PBEsol gives PbMg2H6 (P4/mmm, No. 123) an elastic Debye temperature of 325.4 K.
HSE06 gives CaGa2S2Te2 (C2, No. 5) a calculated smallest direct gap of 3.338 eV, a hole mass (harmonic mean over directions) of 0.494 m_e, a shear modulus (Hill average) of 15.43 GPa, a Young's modulus (Hill average) of 39.61 GPa, a Poisson's ratio (Hill average) of 0.283 and a longitudinal speed of sound in a polycrystal of 3.556 km/s.